Calculated properties

LiCaGa (P-6m2, #187)
functional: DFT-PBEsol
elastic modulus C$_{33}$: 35.07 GPa
elastic modulus C$_{44}$: 9.87 GPa
ν$_{H}$: 0.294
longitudinal sound speed in the polycrystalline material: 4.009 km s⁻¹
transverse elastic wave velocity in the polycrystal: 2.166 km s⁻¹
Θ$_{D}$ (elastic): 255.2 K

Ta4NbC5 (P-6m2)
functional: DFT-PBEsol
elastic modulus C$_{33}$: 766.1 GPa
elastic modulus C$_{44}$: 78.88 GPa
ν$_{H}$: 0.304
longitudinal sound speed in the polycrystalline material: 6.168 km s⁻¹
transverse elastic wave velocity in the polycrystal: 3.275 km s⁻¹
Θ$_{D}$ (elastic): 485.2 K

ordered Mg$_{0.8}$Zn$_{0.2}$S (I4/m, #87)
functional: DFT-PBE
elastic modulus C$_{33}$: 138.1 GPa
elastic modulus C$_{44}$: 53.42 GPa
ν$_{H}$: 0.233
longitudinal sound speed in the polycrystalline material: 6.851 km s⁻¹
transverse elastic wave velocity in the polycrystal: 4.043 km s⁻¹
Θ$_{D}$ (elastic): 512.8 K

Ga2AlN3 (P-3m1)
functional: DFT-PBE
elastic modulus C$_{33}$: 532.0 GPa
elastic modulus C$_{44}$: 129.2 GPa

NaSbSe$_{2}$ (R-3m, #166), same cell size and shape as NaAsSe$_{2}$
functional: DFT-r2SCAN
elastic modulus C$_{33}$: 87.55 GPa
elastic modulus C$_{44}$: 40.69 GPa
ν$_{H}$: 0.288
longitudinal sound speed in the polycrystalline material: 4.481 km s⁻¹
transverse elastic wave velocity in the polycrystal: 2.446 km s⁻¹
Θ$_{D}$ (elastic): 285.4 K

Ge$_{3}$C (R3m, #160)
functional: GFN1-xTB (tight binding)
elastic modulus C$_{33}$: 197.4 GPa
elastic modulus C$_{44}$: 38.02 GPa
ν$_{H}$: 0.360
H$_{V}$ (empirical estimate): 4.367 GPa
longitudinal sound speed in the polycrystalline material: 5.072 km s⁻¹
transverse elastic wave velocity in the polycrystal: 2.374 km s⁻¹

Al2AsSb (P-4m2)
functional: DFT (LDA)
elastic modulus C$_{33}$: 98.11 GPa
elastic modulus C$_{44}$: 46.48 GPa
ν$_{H}$: 0.259
H$_{V}$ (empirical estimate): 5.557 GPa
longitudinal sound speed in the polycrystalline material: 5.241 km s⁻¹
transverse elastic wave velocity in the polycrystal: 2.988 km s⁻¹

ordered Ge$_{0.9}$Si$_{0.1}$ (I-4m2, #119)
functional: DFT-PBEsol
elastic modulus C$_{33}$: 119.9 GPa
elastic modulus C$_{44}$: 62.00 GPa